compound; system; theory; remark; result
bare W(110); "reaction MoCl5 → MoCl4* + Cl* at a full inhibitor layer of C6H6 (bound by C6H6 → C6H5* + ½ H2; 2.7 per nm²), 1.48 nm² cell, gas at 10 Pa"; transition-state theory on rev-vdW-DF2//r2SCAN+rVV10; "not checked against measurements; each molecule is taken to wait as the bound ion; from a constrained structure, not a true saddle; the inhibitors move aside, over an unknown barrier; the rate leaves out the wait in a deeper state, so may be far too fast; the top may be a constrained point on the way into the layer; with estimated vibrations"; log10 of the reverse rate constant in s⁻¹ (400 °C) 0.2
clean (110) facet of Mo; "reaction [C8H17S]* + MoCl5 → Cl* + [C8H17S]MoCl4* at a full inhibitor layer of 1-octanethiol (bound by OctSH → C8H17S* + ½ H2; 5.9 per nm²), 1.54 nm² cell, gas at 10 Pa"; transition-state theory on rev-vdW-DF2//r2SCAN+rVV10; "not checked against measurements; from a constrained structure, not a true saddle; its electronic state is in doubt; the top may be a constrained point on the way into the layer; with estimated vibrations"; log10 of the reverse rate constant in s⁻¹ (400 °C) -9.2
pristine TiN(100); "reaction [C6H6N]* + Ru(PhEt)(Et-chd) → [C6H6N]Ru(PhEt)* + Et-chd (Ru(PhEt)(Et-chd) = (1-ethyl-1,4-cyclohexadiene)(ethylbenzene)ruthenium) at a full inhibitor layer of aniline (bound by aniline → C6H6N* + ½ H2; 4.5 per nm²), less one molecule per cell,, 1.78 nm² cell, gas at 10 Pa"; transition-state theory on rev-vdW-DF2//r2SCAN+rVV10; "not checked against measurements; from a constrained structure, not a true saddle; with estimated vibrations"; "log10 of the reverse rate constant in s⁻¹ (250 °C) 3.0; log10 of the reaction probability per collision (250 °C) -23.8"
bare Ru(0001); "reaction C2H3O2* + H2 → AcOH + H* at a full inhibitor layer of acetic acid (bound by AcOH → C2H3O2* + ½ H2; 7.6 per nm²), 1.57 nm² cell, gas at 10 Pa"; transition-state theory on optB88-vdW//r2SCAN+rVV10; r2SCAN+rVV10 missed its lab check on layers' densities and losses; "log10 of the reverse rate constant in s⁻¹ (250 °C) 8.2; Arrhenius activation energy of desorption of the gaseous product (250 °C) 0.73 eV; log10 of the rate constant of desorption of the gaseous product in s⁻¹ (250 °C) 12.2; log10 of the reaction probability per collision (250 °C) -18.1"